Simulation summary

- epitaxial Ir strained to the in-plane lattice of Cu(100): RPBE (remark: the same calculation in r2SCAN+rVV10 missed its lab check on wetting) wetting energy per atom for monolayer 1 (relative to unstrained bulk metal, negative if wetting is favorable) 0.76 eV, ΔE per atom for adding monolayer 2 from unstrained bulk metal 0.22 eV, ΔE per atom for adding monolayer 3 from unstrained bulk metal 0.18 eV, change in surface free energy from the first ML at 0 K, with the metal chemical potential set to the bulk metal 1.80 J m⁻², energy released per atom on forming the first monolayer from free gas-phase atoms (positive if exothermic) 5.77 eV, ΔE_bury per atom (first ML beneath one substrate layer) -0.23 eV
- epitaxial V strained to the in-plane lattice of Mo(100): DFT (PBEsol) (remark: the same calculation in r2SCAN+rVV10 missed its lab check on wetting) wetting energy per atom for monolayer 1 (relative to unstrained bulk metal, negative if wetting is favorable) -0.44 eV, ΔE per atom for adding monolayer 2 from unstrained bulk metal 0.00 eV, ΔE per atom for adding monolayer 3 from unstrained bulk metal -0.17 eV, change in surface free energy from the first ML at 0 K, with the metal chemical potential set to the bulk metal -0.72 J m⁻², ΔE_bury per atom (first ML beneath one substrate layer) 0.23 eV
- vanadium film strained to the in-plane lattice constant of bare, tungsten-terminated WC(0001): r2SCAN+rVV10 (remark: this method missed its lab check on wetting) wetting energy per atom for monolayer 1 (relative to unstrained bulk metal, negative if wetting is favorable) 0.02 eV, ΔE per atom for adding monolayer 2 from unstrained bulk metal -0.03 eV, ΔE per atom for adding monolayer 3 from unstrained bulk metal 0.15 eV, change in surface free energy from the first ML at 0 K, with the metal chemical potential set to the bulk metal 0.04 J m⁻², energy released per atom on forming the first monolayer from free gas-phase atoms (positive if exothermic) 4.89 eV
- platinum film strained to the in-plane lattice constant of bare, titanium-terminated TiN(111): RPBE (remark: the same calculation in r2SCAN+rVV10 missed its lab check on wetting; the slab's magnetism may be an artefact) wetting energy per atom for monolayer 1 (relative to unstrained bulk metal, negative if wetting is favorable) -1.43 eV, ΔE per atom for adding monolayer 2 from unstrained bulk metal 0.36 eV, ΔE per atom for adding monolayer 3 from unstrained bulk metal 0.24 eV, change in surface free energy from the first ML at 0 K, with the metal chemical potential set to the bulk metal -2.97 J m⁻², energy released per atom on forming the first monolayer from free gas-phase atoms (positive if exothermic) 6.26 eV